Relaxed structures from a DFT study of an O vacancy near the interface of nitrided SiO2 on 4H-SiC(11-20)

They can include metastable forms and reference structures, such as a clean host or a free molecule. Learned potentials proposed many of the starting structures, and made any amorphous part.

A periodic cell (C68H4N12O59Si107), relaxed in r2SCAN:
250
Lattice="10.6618 0 0 0 10.0772 0 0.2082 1.0451 27.3764" pbc="T T T"
Si 2.64 0.178 0.605
C 2.726 2.137 0.562
Si 0.953 2.888 0.637
Si 8.019 0.413 0.722
Si 9.964 5.392 0.676
Si 6.206 7.823 0.714
C 6.306 9.697 0.7
Si 6.266 2.861 0.782
Si 4.589 5.295 0.781
Si 0.937 7.85 0.771
N 7.851 2.161 0.909
N 0.886 4.649 0.859
N 6.212 4.614 0.899
N 4.629 7.047 0.907
N 10.011 7.142 0.898
N 1.009 9.613 0.851
C 0.04 2.134 2.131
C 8.935 4.675 2.117
C 3.619 9.666 2.134
Si 0.075 0.246 2.17
Si 5.377 0.27 2.2
C 5.346 2.153 2.245
Si 3.582 2.752 2.204
Si 8.911 2.785 2.175
C 3.584 4.649 2.223
Si 1.822 5.28 2.209
Si 7.165 5.291 2.199
C 1.875 7.161 2.221
C 7.205 7.178 2.159
Si 3.647 7.76 2.211
Si 8.98 7.805 2.181
C 8.961 9.707 2.154
Si 2.716 0.225 3.714
Si 8.066 0.254 3.734
C 2.69 2.124 3.727
C 8.061 2.157 3.749
Si 0.915 2.758 3.723
Si 9.819 5.289 3.726
Si 6.295 7.805 3.737
C 0.935 9.693 3.741
C 6.283 9.697 3.731
Si 6.268 2.773 3.764
C 0.931 4.651 3.751
C 6.283 4.667 3.761
Si 4.492 5.28 3.766
C 4.514 7.181 3.77
C 9.827 7.19 3.751
Si 0.955 7.8 3.756
Si 0.054 0.244 5.284
Si 5.388 0.244 5.275
C 0.044 2.138 5.276
C 5.375 2.139 5.29
Si 3.593 2.756 5.277
Si 8.932 2.766 5.29
C 3.598 4.646 5.293
C 8.933 4.656 5.274
Si 1.82 5.278 5.289
Si 7.158 5.288 5.294
C 1.835 7.175 5.292
C 7.169 7.183 5.281
Si 3.614 7.801 5.295
Si 8.943 7.805 5.288
C 3.608 9.691 5.268
C 8.939 9.694 5.279
C 2.707 2.137 6.822
C 8.039 2.141 6.829
Si 0.931 2.76 6.82
Si 6.261 2.765 6.827
C 0.932 4.649 6.827
C 6.265 4.654 6.83
Si 4.487 5.28 6.831
Si 9.821 5.284 6.82
C 4.494 7.177 6.834
C 9.826 7.178 6.825
Si 0.941 7.8 6.825
Si 6.271 7.803 6.819
C 0.938 9.689 6.829
C 6.268 9.691 6.817
Si 2.713 10.32 6.817
Si 8.046 10.324 6.82
C 5.369 2.14 8.358
C 10.702 2.135 8.36
Si 3.593 2.761 8.368
Si 8.925 2.76 8.37
C 8.927 4.649 8.36
C 3.595 4.65 8.366
Si 1.818 5.28 8.364
Si 7.152 5.284 8.365
C 1.827 7.175 8.359
C 7.158 7.178 8.354
Si 3.603 7.801 8.371
Si 8.935 7.8 8.36
C 3.598 9.691 8.363
C 8.932 9.689 8.362
Si 5.376 10.322 8.354
Si 10.708 10.319 8.373
C 2.698 2.136 9.914
C 8.029 2.137 9.912
Si 0.918 2.754 9.906
Si 6.252 2.764 9.896
C 0.924 4.644 9.9
C 6.259 4.653 9.902
Si 4.484 5.282 9.903
Si 9.809 5.276 9.903
C 4.495 7.179 9.912
C 9.824 7.171 9.894
Si 0.941 7.795 9.895
Si 6.271 7.802 9.891
C 0.932 9.685 9.925
C 6.263 9.69 9.887
Si 2.709 10.317 9.911
Si 8.041 10.319 9.903
C 5.366 2.148 11.428
C 10.687 2.128 11.444
C 8.906 4.641 11.448
C 3.602 4.657 11.44
Si 1.816 5.266 11.433
Si 7.133 5.285 11.444
C 1.832 7.174 11.419
C 7.158 7.182 11.423
Si 8.946 7.799 11.43
C 8.921 9.691 11.446
Si 5.382 10.323 11.421
Si 8.903 2.746 11.465
Si 3.576 2.765 11.459
Si 3.613 7.798 11.458
C 3.594 9.695 11.459
Si 10.698 10.308 11.478
C 2.648 2.142 13.038
C 8.002 2.124 13.044
Si 0.872 2.719 13.014
Si 6.233 2.767 12.987
C 0.91 4.623 12.979
C 6.246 4.658 13.024
Si 4.461 5.288 13.005
Si 9.823 5.282 12.961
C 4.532 7.171 13.033
C 9.867 7.17 12.961
Si 0.973 7.786 12.974
Si 6.298 7.796 12.985
C 6.274 9.692 12.967
Si 2.679 10.334 13.002
Si 8.051 10.297 13.017
C 0.926 9.674 13.077
N 1.985 7.1 14.24
N 10.557 2 14.332
N 5.207 2.133 14.265
N 3.469 4.62 14.316
N 7.305 7.137 14.28
Si 1.857 5.366 14.415
Si 8.915 7.816 14.443
N 8.986 9.579 14.359
Si 5.309 10.444 14.381
Si 8.972 2.762 14.542
Si 3.623 2.866 14.47
C 8.974 4.665 14.546
Si 7.218 5.379 14.473
Si 3.554 7.821 14.496
C 3.611 9.684 14.477
Si 10.581 10.323 14.57
H 3.104 10.046 15.382
O 6.232 10.048 15.634
O 0.893 5.148 15.732
H 8.389 2.266 15.808
O 6.435 4.949 15.822
O 9.624 7.108 15.751
Si 9.952 5.495 15.916
O 4.101 7.333 15.947
O 3.119 2.501 15.992
O 0.429 9.872 16.083
O 4.114 4.666 17.111
Si 5.692 5.05 17.235
Si 6.249 9.969 17.218
Si 3.289 3.311 17.405
O 9.49 5.041 17.399
Si 4.519 7.564 17.492
O 7.61 9.252 17.631
O 4.977 9.104 17.725
Si 0.47 9.903 17.723
O 6.319 1.378 17.8
O 5.761 6.562 17.791
O 0.404 1.375 18.148
O 1.844 3.554 18.052
O 6.358 3.985 18.248
O 1.807 9.239 18.347
O 4.157 2.509 18.525
O 3.318 7.186 18.508
O 9.951 9.123 18.515
Si 5.766 2.56 18.727
Si 0.911 2.633 19.001
Si 9.874 5.006 18.969
Si 8.424 9.26 19.014
O 0.476 6 19.225
O 10.278 3.504 19.411
Si 2.493 8.231 19.445
O 8.671 5.514 19.933
O 7.851 8.016 19.863
O 8.197 10.592 19.918
O 6.241 2.334 20.239
O 3.648 9.059 20.233
O 1.777 2.177 20.28
Si 0.793 6.844 20.589
Si 8.528 6.895 20.789
Si 7.128 1.178 20.946
O 10.026 7.487 21.097
O 6.055 10.075 21.339
Si 4.47 9.694 21.472
Si 2.35 1.826 21.729
O 3.735 1.017 21.758
O 1.078 5.767 21.809
O 7.998 1.926 22.107
O 7.628 6.648 22.104
O 1.194 0.958 22.476
O 2.694 3.143 22.611
O 9.734 4.087 22.563
O 4.287 8.588 22.631
O 7.065 4.229 22.914
Si 8.368 3.256 22.982
Si 0.215 5.171 23.063
Si 6.916 5.799 23.302
O 5.373 6.31 23.545
O 10.176 6.351 23.898
Si 4.982 7.87 23.89
O 6.43 8.537 24.076
Si 1.066 10.842 24.079
Si 2.336 3.407 24.167
O 1.241 4.575 24.156
O 8.659 2.77 24.51
O 1.989 9.605 24.518
O 10.188 10.684 24.473
O 7.723 5.96 24.706
O 1.657 2.086 24.808
O 8.928 8.244 25.044
O 7.609 10.519 25.015
O 3.607 3.767 25.082
Si 9.145 6.643 25.094
Si 8.941 1.333 25.186
O 4.055 8.196 25.194
Si 7.48 8.931 25.209
Si 2.891 9.168 25.788
Si 4.045 4.002 26.617
O 9.608 6.118 26.554
O 6.95 8.404 26.637
O 3.416 10.494 26.63
O 9.185 1.351 26.779
O 5.597 3.482 26.828
H 0.421 3.63 26.774
O 4.113 5.629 26.848
O 1.892 8.38 26.791
H 5.972 11.086 27.186

A periodic cell (C68H4N12O59Si107, charge +1, net moment 1 μB), relaxed in r2SCAN:
250
Lattice="10.6618 0 0 0 10.0772 0 0.2082 1.0451 27.3764" pbc="T T T"
Si 2.655 0.183 0.591
C 2.742 2.142 0.556
Si 0.969 2.893 0.626
Si 8.036 0.419 0.708
Si 9.978 5.397 0.664
Si 6.221 7.829 0.701
C 6.321 9.704 0.693
Si 6.282 2.868 0.772
Si 4.604 5.301 0.77
Si 0.952 7.854 0.759
N 1.025 9.618 0.849
N 7.865 2.167 0.907
N 6.226 4.62 0.895
N 0.9 4.653 0.856
N 4.645 7.053 0.905
N 10.027 7.147 0.895
C 0.055 2.14 2.127
C 8.951 4.682 2.114
C 3.634 9.672 2.13
C 8.976 9.713 2.149
Si 0.088 0.252 2.159
Si 5.391 0.277 2.187
C 5.361 2.16 2.241
Si 3.596 2.758 2.193
Si 8.925 2.792 2.165
C 3.599 4.655 2.219
Si 1.836 5.286 2.2
Si 7.179 5.299 2.189
C 1.889 7.167 2.217
C 7.219 7.185 2.154
Si 3.661 7.766 2.199
Si 8.994 7.811 2.17
Si 2.731 0.231 3.702
Si 8.081 0.261 3.721
C 2.705 2.13 3.723
C 8.075 2.163 3.745
Si 0.926 2.765 3.715
C 0.946 4.657 3.748
Si 9.83 5.296 3.716
C 9.841 7.196 3.747
Si 0.969 7.806 3.746
Si 6.31 7.811 3.725
C 0.949 9.698 3.739
C 6.297 9.703 3.725
Si 6.279 2.78 3.756
C 6.298 4.673 3.757
Si 4.504 5.286 3.757
C 4.528 7.187 3.766
Si 0.068 0.251 5.275
Si 5.403 0.252 5.265
C 0.057 2.144 5.273
C 5.389 2.146 5.286
Si 3.602 2.763 5.271
Si 8.941 2.775 5.285
C 3.612 4.652 5.29
C 8.947 4.663 5.271
Si 1.829 5.285 5.284
Si 7.167 5.296 5.288
C 1.848 7.181 5.289
C 7.181 7.189 5.278
Si 3.628 7.808 5.286
Si 8.958 7.813 5.28
C 3.62 9.697 5.266
C 8.951 9.7 5.275
C 2.719 2.143 6.819
C 8.051 2.148 6.827
Si 0.936 2.768 6.818
Si 6.267 2.773 6.824
C 0.945 4.656 6.826
C 6.278 4.661 6.828
Si 4.494 5.288 6.828
Si 9.827 5.292 6.817
C 4.506 7.183 6.834
C 9.837 7.185 6.824
Si 0.955 7.808 6.821
Si 6.285 7.812 6.813
C 0.948 9.696 6.828
C 6.279 9.698 6.814
Si 2.727 10.328 6.812
Si 8.06 10.332 6.815
C 5.379 2.147 8.356
C 10.712 2.143 8.36
Si 3.597 2.77 8.369
Si 8.929 2.769 8.372
C 3.606 4.658 8.365
C 8.938 4.657 8.36
Si 1.822 5.288 8.366
Si 7.157 5.293 8.367
C 1.837 7.182 8.359
C 7.168 7.185 8.353
Si 3.616 7.81 8.37
Si 8.948 7.809 8.359
C 3.607 9.698 8.363
C 8.941 9.697 8.361
Si 5.388 10.332 8.352
Si 10.721 10.327 8.373
C 2.707 2.144 9.915
C 8.038 2.145 9.912
Si 0.922 2.763 9.912
Si 6.256 2.773 9.899
C 0.933 4.652 9.901
C 6.269 4.661 9.903
Si 4.488 5.291 9.907
Si 9.813 5.285 9.908
C 4.504 7.187 9.914
C 9.833 7.179 9.895
Si 0.952 7.805 9.899
Si 6.283 7.812 9.894
C 0.94 9.693 9.927
C 6.272 9.698 9.887
Si 2.72 10.326 9.915
Si 8.052 10.329 9.906
C 10.695 2.137 11.446
C 5.373 2.157 11.428
C 8.915 4.649 11.45
C 3.61 4.666 11.441
Si 1.82 5.276 11.441
C 1.841 7.182 11.421
C 7.167 7.191 11.425
Si 8.956 7.809 11.436
C 8.929 9.699 11.447
Si 5.392 10.333 11.427
Si 3.581 2.774 11.466
Si 8.909 2.755 11.472
Si 7.138 5.295 11.451
Si 3.623 7.808 11.465
C 3.602 9.704 11.461
Si 10.708 10.317 11.485
C 8.01 2.134 13.045
C 2.655 2.152 13.04
Si 0.878 2.728 13.023
Si 6.24 2.776 12.994
C 0.917 4.632 12.982
C 6.253 4.667 13.025
Si 4.468 5.298 13.013
Si 9.828 5.291 12.97
C 4.539 7.181 13.034
C 9.875 7.179 12.963
Si 0.981 7.796 12.982
Si 6.307 7.807 12.992
C 6.282 9.702 12.968
Si 2.688 10.345 13.01
Si 8.059 10.307 13.025
C 0.933 9.684 13.079
N 1.995 7.109 14.241
N 10.563 2.008 14.333
N 5.214 2.142 14.265
N 3.475 4.629 14.316
N 7.313 7.145 14.28
Si 1.865 5.376 14.424
N 8.996 9.588 14.358
Si 5.319 10.453 14.39
Si 3.631 2.875 14.481
C 8.982 4.674 14.55
Si 7.225 5.387 14.483
Si 3.564 7.83 14.505
Si 8.922 7.825 14.452
C 3.619 9.694 14.481
Si 8.979 2.772 14.551
Si 10.591 10.331 14.582
H 3.115 10.053 15.389
O 6.247 10.053 15.632
O 0.898 5.156 15.734
H 8.391 2.269 15.81
O 6.438 4.953 15.821
O 9.634 7.116 15.753
Si 9.959 5.503 15.928
O 4.117 7.335 15.944
O 3.125 2.508 15.995
O 0.443 9.872 16.082
O 4.122 4.669 17.107
Si 5.7 5.053 17.243
Si 6.26 9.974 17.222
Si 3.297 3.317 17.415
O 9.49 5.045 17.401
Si 4.529 7.568 17.495
O 7.62 9.255 17.63
O 4.984 9.11 17.716
Si 0.483 9.906 17.729
O 6.325 1.386 17.793
O 5.772 6.567 17.79
O 1.849 3.563 18.05
O 0.418 1.381 18.134
O 6.368 3.987 18.249
O 1.821 9.242 18.347
O 4.166 2.514 18.529
O 3.322 7.185 18.497
O 9.961 9.126 18.51
Si 5.776 2.562 18.731
Si 0.916 2.637 18.998
Si 9.878 5.008 18.975
Si 8.435 9.262 19.015
O 0.48 6 19.221
O 10.279 3.502 19.405
Si 2.503 8.229 19.445
O 8.675 5.515 19.935
O 7.862 8.019 19.862
O 8.209 10.597 19.913
O 6.252 2.333 20.24
O 3.668 9.045 20.229
O 1.781 2.178 20.274
Si 0.802 6.844 20.587
Si 8.538 6.898 20.791
Si 7.14 1.177 20.947
O 10.036 7.488 21.096
O 6.069 10.071 21.335
Si 4.484 9.691 21.465
O 3.747 1.015 21.738
Si 2.363 1.824 21.719
O 1.09 5.764 21.803
O 8.009 1.922 22.109
O 7.639 6.653 22.107
O 1.208 0.956 22.471
O 2.71 3.14 22.602
O 9.747 4.085 22.558
O 4.297 8.594 22.634
O 7.077 4.23 22.913
Si 8.38 3.256 22.978
Si 0.229 5.167 23.056
Si 6.927 5.799 23.3
O 5.385 6.311 23.547
O 10.192 6.348 23.895
Si 4.997 7.872 23.884
O 6.444 8.541 24.072
Si 1.082 10.842 24.071
Si 2.35 3.404 24.155
O 1.254 4.571 24.152
O 8.674 2.773 24.509
O 2.002 9.603 24.515
O 10.205 10.683 24.472
O 7.735 5.961 24.706
O 1.677 2.083 24.805
O 8.945 8.243 25.042
O 7.626 10.521 25.025
O 3.621 3.768 25.075
Si 9.157 6.642 25.083
Si 8.959 1.336 25.179
O 4.076 8.197 25.196
Si 7.498 8.931 25.201
Si 2.908 9.168 25.777
Si 4.061 4.007 26.603
O 9.619 6.119 26.55
O 6.969 8.403 26.634
O 3.433 10.495 26.628
O 9.208 1.359 26.776
O 5.612 3.486 26.825
H 0.433 3.631 26.769
O 4.126 5.633 26.845
O 1.913 8.382 26.79
H 5.99 11.09 27.176

A periodic cell (C68H4N12O59Si107, charge +2), relaxed in HSE06:
250
Lattice="10.6618 0 0 0 10.0772 0 0.2082 1.0451 27.3764" pbc="T T T"
Si 2.626 0.158 0.617
C 2.723 2.12 0.577
Si 0.949 2.874 0.662
Si 9.95 5.379 0.73
Si 6.191 7.805 0.737
C 6.299 9.677 0.718
Si 8.008 0.388 0.76
Si 6.274 2.843 0.81
Si 4.593 5.272 0.798
Si 0.928 7.833 0.797
N 7.857 2.137 0.927
N 0.871 4.635 0.868
N 6.216 4.594 0.915
N 4.622 7.024 0.918
N 10.006 7.126 0.921
N 0.999 9.595 0.866
C 0.041 2.12 2.147
C 8.932 4.657 2.149
C 3.617 9.649 2.133
Si 0.074 0.231 2.187
Si 5.373 0.255 2.215
Si 3.583 2.736 2.217
Si 8.913 2.766 2.195
C 3.581 4.632 2.229
Si 1.819 5.265 2.217
Si 7.163 5.275 2.217
C 1.876 7.145 2.23
C 7.205 7.162 2.164
Si 3.645 7.742 2.218
Si 8.977 7.792 2.201
C 8.962 9.692 2.175
C 5.346 2.137 2.261
Si 2.717 0.213 3.715
Si 8.066 0.244 3.745
C 2.692 2.111 3.735
Si 0.919 2.747 3.731
Si 9.823 5.278 3.74
Si 6.297 7.793 3.74
C 0.939 9.681 3.747
C 6.285 9.685 3.737
C 8.061 2.145 3.762
Si 6.271 2.762 3.774
C 0.935 4.639 3.757
C 6.283 4.655 3.77
Si 4.495 5.269 3.768
C 4.519 7.169 3.771
C 9.832 7.178 3.76
Si 0.957 7.789 3.761
Si 0.059 0.239 5.283
Si 5.392 0.238 5.273
C 0.048 2.131 5.279
C 5.379 2.131 5.295
Si 3.6 2.749 5.276
Si 8.939 2.76 5.293
C 3.604 4.638 5.293
C 8.939 4.649 5.281
Si 1.829 5.272 5.285
Si 7.166 5.282 5.293
C 1.845 7.168 5.289
C 7.178 7.175 5.278
Si 3.62 7.795 5.287
Si 8.95 7.799 5.287
C 3.615 9.683 5.264
C 8.945 9.687 5.282
C 2.715 2.134 6.819
C 8.046 2.138 6.83
Si 0.941 2.759 6.81
Si 6.271 2.763 6.82
C 0.943 4.646 6.822
C 6.275 4.651 6.828
Si 4.499 5.278 6.818
Si 9.833 5.282 6.813
C 4.508 7.174 6.822
C 9.84 7.175 6.819
Si 0.952 7.799 6.812
Si 6.282 7.801 6.805
C 0.948 9.687 6.823
C 6.278 9.688 6.812
Si 2.721 10.319 6.804
Si 8.054 10.322 6.813
Si 1.835 5.283 8.344
Si 7.169 5.287 8.348
C 1.845 7.177 8.343
C 7.176 7.179 8.339
Si 3.618 7.804 8.343
Si 8.95 7.803 8.34
C 3.612 9.693 8.348
Si 5.387 10.326 8.337
C 5.381 2.141 8.354
C 10.714 2.137 8.351
Si 3.607 2.764 8.351
Si 8.939 2.763 8.356
C 3.608 4.651 8.355
C 8.941 4.651 8.355
C 8.946 9.692 8.352
Si 10.72 10.323 8.354
C 2.714 2.142 9.903
C 8.044 2.144 9.902
Si 0.936 2.762 9.88
Si 6.27 2.771 9.875
C 0.942 4.651 9.884
C 6.277 4.659 9.89
Si 4.505 5.288 9.874
Si 9.83 5.284 9.88
C 4.518 7.184 9.88
C 9.846 7.178 9.873
Si 0.959 7.803 9.864
Si 6.291 7.809 9.861
C 0.95 9.692 9.905
C 6.281 9.696 9.873
Si 2.725 10.325 9.881
Si 8.056 10.329 9.877
C 10.708 2.141 11.421
C 5.385 2.158 11.415
Si 3.599 2.775 11.431
Si 8.926 2.76 11.437
C 3.625 4.665 11.418
C 8.929 4.653 11.436
Si 1.842 5.28 11.398
Si 7.158 5.296 11.413
C 1.858 7.185 11.39
C 7.187 7.193 11.395
Si 3.636 7.81 11.399
Si 8.97 7.813 11.39
C 3.616 9.707 11.431
C 8.941 9.705 11.423
Si 5.401 10.336 11.391
Si 10.717 10.323 11.437
Si 9.857 5.303 12.924
C 9.896 7.188 12.927
Si 0.999 7.805 12.927
Si 6.331 7.809 12.935
C 6.301 9.707 12.949
C 8.026 2.147 13.025
C 2.672 2.158 13.026
Si 0.897 2.739 12.972
Si 6.258 2.778 12.956
C 0.939 4.64 12.953
C 6.273 4.671 13.008
Si 4.49 5.299 12.959
C 4.568 7.181 12.96
C 0.949 9.693 13.042
Si 8.075 10.322 12.975
Si 2.7 10.352 12.954
N 2.019 7.119 14.205
N 7.332 7.157 14.25
N 10.581 2.034 14.292
N 5.238 2.141 14.253
N 3.505 4.642 14.297
N 9.007 9.61 14.329
Si 5.323 10.458 14.332
Si 3.658 2.889 14.435
Si 1.893 5.384 14.364
Si 7.269 5.404 14.419
Si 3.587 7.834 14.368
Si 8.942 7.849 14.379
C 3.632 9.69 14.435
Si 9.005 2.79 14.502
C 9.021 4.698 14.539
Si 10.596 10.365 14.49
H 3.101 10.039 15.329
O 6.188 10.025 15.648
O 0.939 5.202 15.712
O 9.657 7.175 15.707
H 8.438 2.302 15.784
O 6.545 4.946 15.811
O 4.247 7.3 15.786
Si 10.011 5.581 15.856
O 3.204 2.571 16.004
O 0.459 9.988 16.031
O 4.229 4.754 17.146
Si 5.83 5.051 17.21
Si 6.279 10.044 17.202
Si 4.604 7.437 17.301
Si 3.387 3.391 17.387
O 9.631 5.286 17.452
Si 0.546 10.112 17.628
O 5.882 6.595 17.748
O 4.854 9.151 17.676
O 7.56 9.257 17.709
O 6.341 1.412 17.826
O 0.399 1.551 18.129
O 1.968 3.65 18.085
O 2.064 9.688 18.127
O 6.476 4.027 18.272
O 3.378 7.443 18.36
O 4.243 2.584 18.521
O 10.066 9.274 18.454
Si 3.387 9.029 18.688
Si 5.84 2.622 18.755
Si 10.178 5.163 18.923
Si 1.041 2.715 19.022
Si 8.536 9.348 18.992
O 10.467 3.68 19.433
O 0.735 6.203 19.388
O 8.02 8.043 19.822
O 8.265 10.627 19.944
O 3.924 9.426 20.097
O 6.322 2.369 20.25
O 1.863 2.18 20.29
O 9.246 5.714 20.27
Si 0.201 6.408 20.896
Si 7.212 1.235 20.99
Si 8.519 7.099 20.984
O 10.014 7.665 21.429
O 6.154 10.162 21.442
Si 4.569 9.839 21.541
Si 2.347 1.865 21.798
O 3.764 1.097 21.889
O 0.919 5.577 22.012
O 7.502 6.682 22.104
O 8.034 1.966 22.159
O 1.185 0.966 22.474
O 4.296 8.595 22.511
O 2.608 3.203 22.664
O 9.695 3.997 22.784
O 7.017 4.263 22.914
Si 8.275 3.253 23.124
Si 10.8 5.036 23.369
Si 6.811 5.811 23.352
O 5.272 6.32 23.513
Si 4.902 7.891 23.849
O 10.105 6.29 24.043
O 6.36 8.521 24.063
Si 0.99 10.84 24.08
Si 2.351 3.367 24.263
O 1.243 4.53 24.388
O 10.089 10.795 24.4
O 1.838 9.565 24.535
O 8.446 2.778 24.651
O 7.63 5.98 24.728
O 1.66 2.031 24.823
O 8.848 8.241 25.033
O 7.531 10.501 25.007
O 3.655 3.703 25.111
O 3.947 8.228 25.102
Si 8.846 1.321 25.232
Si 9.04 6.651 25.198
Si 7.396 8.923 25.219
Si 2.8 9.172 25.785
O 9.501 6.117 26.633
O 6.887 8.386 26.635
O 3.36 10.483 26.609
Si 4.065 3.975 26.659
O 9.149 1.277 26.798
H 0.415 3.603 26.803
O 1.86 8.356 26.805
O 5.612 3.458 26.854
O 4.128 5.604 26.856
H 5.97 11.075 27.206

A periodic cell (C68H4N12O59Si107, charge +1, net moment 1 μB), relaxed in HSE06:
250
Lattice="10.6618 0 0 0 10.0772 0 0.2082 1.0451 27.3764" pbc="T T T"
Si 2.632 0.167 0.615
C 2.725 2.128 0.581
Si 8.015 0.399 0.749
Si 0.951 2.881 0.658
Si 9.952 5.386 0.708
Si 6.199 7.814 0.73
C 6.304 9.687 0.719
Si 6.27 2.85 0.805
Si 4.595 5.281 0.798
Si 0.936 7.841 0.791
N 7.854 2.146 0.93
N 0.874 4.641 0.869
N 6.215 4.601 0.918
N 4.63 7.032 0.924
N 10.015 7.134 0.921
N 1.006 9.602 0.869
C 0.042 2.126 2.147
C 8.936 4.665 2.142
C 3.621 9.656 2.136
Si 0.077 0.237 2.186
Si 5.377 0.262 2.214
Si 3.584 2.742 2.216
Si 8.914 2.775 2.192
C 3.584 4.638 2.233
Si 1.821 5.271 2.215
Si 7.167 5.282 2.213
C 1.88 7.151 2.231
C 7.21 7.169 2.165
Si 3.651 7.749 2.219
Si 8.984 7.797 2.196
C 8.965 9.699 2.172
C 5.347 2.143 2.262
Si 2.721 0.217 3.715
Si 8.071 0.248 3.743
C 2.694 2.116 3.737
Si 0.92 2.751 3.73
Si 9.825 5.282 3.735
Si 6.302 7.797 3.739
C 0.942 9.686 3.749
C 6.289 9.69 3.738
C 8.065 2.15 3.762
Si 6.274 2.766 3.773
C 0.937 4.644 3.757
C 6.287 4.66 3.77
Si 4.498 5.274 3.768
C 4.523 7.174 3.773
C 9.836 7.183 3.76
Si 0.961 7.793 3.76
Si 0.062 0.241 5.285
Si 5.397 0.24 5.275
C 0.051 2.134 5.281
C 5.383 2.134 5.296
Si 3.603 2.751 5.277
Si 8.942 2.763 5.293
C 3.607 4.641 5.294
C 8.942 4.652 5.28
Si 1.832 5.274 5.286
Si 7.169 5.284 5.294
C 1.848 7.171 5.29
C 7.181 7.178 5.28
Si 3.624 7.798 5.29
Si 8.954 7.802 5.288
C 3.618 9.686 5.267
C 8.949 9.69 5.283
C 2.719 2.135 6.822
C 8.05 2.139 6.831
Si 0.944 2.759 6.813
Si 6.274 2.763 6.823
C 0.946 4.647 6.823
C 6.278 4.652 6.829
Si 4.502 5.279 6.821
Si 9.836 5.283 6.814
C 4.511 7.174 6.824
C 9.843 7.176 6.821
Si 0.956 7.799 6.815
Si 6.285 7.801 6.809
C 0.952 9.687 6.826
C 6.282 9.689 6.816
Si 2.725 10.319 6.808
Si 8.057 10.323 6.816
Si 1.837 5.282 8.348
C 1.848 7.176 8.345
C 7.179 7.178 8.342
Si 3.621 7.802 8.348
Si 8.953 7.801 8.345
Si 5.391 10.324 8.344
C 5.384 2.14 8.357
C 10.717 2.136 8.354
Si 3.609 2.762 8.357
Si 8.942 2.762 8.36
C 3.612 4.65 8.357
C 8.944 4.65 8.355
Si 7.172 5.285 8.352
C 3.615 9.692 8.352
C 8.949 9.69 8.355
Si 10.724 10.321 8.36
C 2.717 2.139 9.908
C 8.048 2.141 9.905
Si 0.939 2.759 9.886
Si 6.272 2.767 9.882
C 0.945 4.648 9.885
C 6.28 4.655 9.892
Si 4.508 5.285 9.879
Si 9.832 5.28 9.886
C 4.521 7.181 9.883
C 9.849 7.175 9.877
Si 0.962 7.8 9.869
Si 6.295 7.805 9.868
C 0.953 9.689 9.91
C 6.285 9.693 9.879
Si 2.728 10.322 9.889
Si 8.06 10.325 9.886
C 10.711 2.135 11.424
C 5.388 2.153 11.42
Si 3.601 2.77 11.441
Si 8.928 2.754 11.445
C 8.933 4.647 11.437
C 3.628 4.66 11.419
Si 1.844 5.274 11.403
Si 7.162 5.29 11.42
C 1.861 7.181 11.392
C 7.19 7.187 11.399
Si 3.64 7.805 11.408
Si 8.974 7.806 11.401
C 3.619 9.702 11.437
C 8.945 9.698 11.429
Si 5.405 10.33 11.403
Si 10.721 10.317 11.449
Si 9.858 5.294 12.937
C 9.9 7.18 12.932
Si 1.001 7.798 12.933
Si 6.337 7.801 12.946
C 8.028 2.137 13.029
C 2.676 2.152 13.035
Si 0.899 2.732 12.981
Si 6.26 2.77 12.967
C 0.942 4.633 12.95
C 6.277 4.663 13.008
Si 4.494 5.291 12.965
C 4.572 7.174 12.963
C 6.304 9.7 12.96
Si 2.704 10.346 12.966
Si 8.082 10.31 12.989
C 0.952 9.687 13.05
N 2.023 7.112 14.2
N 10.581 2.024 14.293
N 5.238 2.132 14.261
N 3.507 4.636 14.294
N 7.339 7.145 14.253
N 9.014 9.595 14.337
Si 1.893 5.376 14.368
Si 7.273 5.391 14.43
Si 3.589 7.824 14.377
Si 8.952 7.829 14.401
C 3.636 9.681 14.442
Si 5.33 10.449 14.354
Si 9.006 2.784 14.511
Si 3.658 2.886 14.457
C 9.024 4.686 14.54
Si 10.601 10.356 14.514
H 3.104 10.026 15.337
O 0.946 5.182 15.7
O 9.665 7.142 15.716
O 6.191 10.011 15.665
H 8.435 2.287 15.785
O 6.518 4.937 15.799
O 4.24 7.28 15.786
Si 10.013 5.539 15.901
O 3.192 2.579 16.017
O 0.463 9.985 16.047
O 4.207 4.754 17.145
Si 5.814 5.032 17.21
Si 6.265 10.011 17.229
Si 4.587 7.413 17.308
Si 3.346 3.403 17.414
O 9.628 5.163 17.431
O 5.871 6.576 17.745
O 4.836 9.116 17.668
O 7.559 9.252 17.73
Si 0.536 10.125 17.657
O 6.265 1.378 17.849
O 0.403 1.572 18.117
O 1.927 3.675 18.095
O 6.455 3.983 18.238
O 2.057 9.682 18.151
O 3.352 7.416 18.356
O 4.201 2.601 18.548
O 10.054 9.296 18.472
Si 3.368 8.997 18.709
Si 5.802 2.609 18.77
Si 0.974 2.764 19.038
Si 9.95 5.147 19.013
Si 8.525 9.348 19.038
O 0.501 6.173 19.396
O 10.377 3.658 19.476
O 8.669 5.588 19.906
O 8.004 8.11 19.908
O 8.253 10.684 19.916
O 3.975 9.386 20.091
O 1.826 2.204 20.286
O 6.291 2.381 20.264
Si 0.717 6.792 20.899
Si 8.487 6.903 20.851
Si 7.217 1.262 20.989
O 9.941 7.395 21.383
Si 4.586 9.839 21.538
O 6.163 10.193 21.466
O 3.745 1.083 21.841
Si 2.339 1.871 21.774
O 1.038 5.611 21.968
O 7.458 6.629 22.046
O 8.057 1.993 22.146
O 1.185 0.975 22.474
O 4.313 8.612 22.531
O 2.64 3.188 22.658
O 9.664 4.11 22.716
O 6.983 4.234 22.962
Si 8.301 3.294 23.096
Si 10.834 5.118 23.253
Si 6.83 5.812 23.314
O 5.293 6.328 23.55
Si 4.932 7.898 23.855
O 10.192 6.352 24.035
O 6.382 8.545 24.07
Si 1.014 10.841 24.076
Si 2.328 3.382 24.239
O 1.19 4.504 24.329
O 10.122 10.764 24.426
O 1.875 9.57 24.53
O 8.533 2.792 24.615
O 7.686 5.998 24.679
O 1.679 2.03 24.828
O 7.555 10.522 25.023
O 3.618 3.738 25.113
O 3.981 8.238 25.121
O 8.878 8.263 25.056
Si 8.88 1.337 25.218
Si 9.09 6.667 25.152
Si 7.424 8.937 25.216
Si 2.825 9.177 25.78
Si 4.053 3.991 26.648
O 9.517 6.133 26.613
O 6.9 8.403 26.635
O 3.374 10.489 26.619
O 9.164 1.308 26.797
H 0.418 3.612 26.8
O 1.877 8.369 26.806
O 5.602 3.471 26.853
O 4.123 5.617 26.864
H 5.975 11.081 27.206
